Computed values

- Co in Fm-3m, #225, vacancy-trapped helium, ferromagnetic, vacancies in equilibrium, under 1 bar of He, if no compound forms: PBEsol on rescaled RPBE geometries (remark: not checked against measurements) base-10 logarithm of the solid solubility of helium at 100 °C in atoms per matrix atom -60.8, base-10 logarithm of the solid solubility of helium at 400 °C in atoms per matrix atom -36.4, base-10 logarithm of the solid solubility of helium at 800 °C in atoms per matrix atom -25.0
- AlH(CH3)I* → Al(CH3)I* + H* step on the (101) face of Al/Cu-terminated θ-CuAl2: RPBE//rev-vdW-DF2 forward barrier E_a,fwd, referenced to the adsorbed reactant 0.22 eV, apparent activation energy relative to the gas-phase reactant -0.68 eV
- AlBrCl2 adsorbed on Al-terminated D023-ZrAl3(110): detailed balance with unit sticking on RPBE//rev-vdW-DF2 (remark: the same calculation in rev-vdW-DF2 missed its lab check on binding energies) log₁₀ of the desorption rate coefficient in s⁻¹ at 200 °C 3.0, log₁₀ of the desorption rate coefficient in s⁻¹ at 300 °C 5.4, log₁₀ of the desorption rate coefficient in s⁻¹ at 400 °C 7.1
- bixbyite In2O3 in Ia-3, Ir on In's site, charge +2, spin 1, on the In site with 6 O at a mean 2.18 Å, about Ci symmetry, nucleus: O with 1 Ir at 1.91 Å and 3 In at 2.27 to 2.40 Å, 1.91 Å from the atom with the most spin, mean of 2 alike: PBEsol on HSE06 geometries isotropic ¹⁷O hyperfine constant A_iso -4.50 MHz, ¹⁷O anisotropic HFCC A_aniso (A∥ = A_iso + 2A_aniso) 8.87 MHz, ¹⁷O quadrupole coupling constant -2.89 MHz, Voronoi atomic spin population ρ 0.233 electrons
- amorphous phase of TiSi2O6, one He atom, at one cell's lowest site, centred 2.76 Å from the nearest atom of the undisturbed glass, closest contact He to O 2.84 Å: r2SCAN+rVV10 (remark: not checked against measurements; a learned potential made the glass; bonds of the glass change; counted from a lower form of the glass) solution energy E_sol (gas-phase reference, negative = bound) -0.04 eV, zero-point vibrational energy (ZPVE) correction to the solution energy 0.02 eV
- HfZrO4 in Cmmm, Li on Zr's site: r2SCAN with HSE06 band edges + a polaron self-interaction correction (remark: such peaks were too low in GaN) luminescence band maximum for radiative capture of an electron by the defect with charge -2 2.55 eV
- amorphous oxide of Ga and Zn in the atomic ratio 1:1, O atom (bonded to 1 Ga and 3 Zn; 3.01 Å from the defect) at an O vacancy (charge +2; the missing O was bonded to 2 Ga and 2 Zn; nearest metals Ga at 1.8 Å, Ga at 2.0 Å, Zn at 2.1 Å, Zn at 2.6 Å and Zn at 3.4 Å): r2SCAN (remark: not checked against measurements; a learned potential made the glass; without the cell's charged background, about 0.2 eV higher per unit of positive charge; with the core hole its sign may differ) initial-state chemical shift of the O 1s binding energy from its mean in the defect-free film 0.13 eV, O 1s binding energy shift in the initial-state approximation, relative to the same atom without the defect 0.20 eV
- single hafnium adatom at a close-packed step of Al(100): PBEsol (remark: the same calculation in r2SCAN+rVV10 missed its lab check on metal adatoms; the adatom is metastable, as it's lower once it enters or rearranges the surface) adsorption energy at the step foot, relative to the free atom (negative = bound) -5.665 eV
- SiH3CH3(a) → CH3(a) + SiH3(a) on Si-terminated TaSi2(10-12) with 7.9 adsorbed CH3O per nm², 1.53 nm² cell: harmonic transition-state theory on optB88-vdW//rev-vdW-DF2 (remark: the same calculation in rev-vdW-DF2 missed its lab check on clean surfaces' barriers; the surface itself rearranges; the layer rearranges into a lower form than its reference; an adsorbed state may be short-lived; it may split as it lands; the layer has a lower arrangement that the search missed; the barrier may be too high, as the path starts above the reactants' lowest state; counts from the reactant's rearranged layer; the top may be too high, as its layer is in a higher form than the reactant's; the search may have missed a lower arrangement of the layer; may include a further rebuilding of the surface) log10(k_f/s⁻¹) at 200 °C -29.2, log10(k_f/s⁻¹) at 300 °C -22.3, log10(k_f/s⁻¹) at 400 °C -17.5
- otherwise H-covered Ge(001)-2×1, reaction GeCl4(g) → GeCl3* + Cl* (dissociative adsorption) at the two atoms of one dimer (bare Ge and bare Ge), 2.56 nm² cell: r2SCAN+rVV10 r(Ge-Ge), bond formed, in the product geometry 2.44 Å, bond distance of the new Cl-Ge bond in the product state 2.18 Å
- clean Rh(111) single-crystal surface, ordered monolayer of the phosphonic acid C4H11O3P (R-PO(OH)2 → RPO3H* + ½ H2, R = butyl), 3.22 molecules per nm², 1 per cell: rev-vdW-DF2 (remark: this kind of calculation missed its lab check) d_SAM (top uncoated-surface atom to top adsorbate atom, excl. H) 5.9 Å
- AlN, vanadium replacing Al, charge +1, spin 1/2, about Cs symmetry, nucleus: N with 1 V at 1.87 Å and 3 Al at 1.92 to 1.96 Å, 1.87 Å from the atom with the most spin: r2SCAN on HSE06 geometries (remark: sensitive to the k-mesh) ¹⁴N nuclear quadrupole coupling constant 0.37 MHz, Voronoi atomic spin population ρ -0.010 electrons
- initially bare GaAs(110), after adsorbing 4.4 H per nm², reaction H(g) → H(surface), 1.35 nm² cell: HSE06//r2SCAN+rVV10 (remark: r2SCAN+rVV10 missed its lab check on metals) mean differential reaction energy over the range from zero to this coverage -2.40 eV
- β-Si3N4(0001) with 6.0 NH2 and 6.0 NH per nm², adsorbed product of the step N-SiH2(NEt2)* + NH2 → N-SiH(NH2)(NEt2)* + H (earlier: SiH2(NEt2)2 binds at N-H and loses NEt2 as HNEt2), coverage 0.67 per nm²: r2SCAN on r2SCAN+rVV10 geometries (remark: the product may have lower forms) ΔVL on adsorption with respect to the adsorbate-free substrate 0.05 eV
- Si, Pt–Sb defect pair (Pt_Si–Sb_Si), in its lowest form at each charge: HSE06 (remark: the spin is unsure) donor level (+/0) above E_v 0.58 eV, pressure coefficient of the (+1/0) transition level relative to the valence band maximum 3 meV/GPa, pressure dependence of the (+1/0) level depth below E_C, d(E_C − E_T)/dP -21 meV/GPa
- CH3C(CH3)NCH on a NiSi(010) surface terminated by both Ni and Si atoms (indexed with b < a < c): rev-vdW-DF2 (remark: this method missed its lab check) formation energy w.r.t. CH4(g) + NH3(g) + H2(g) 2.86 eV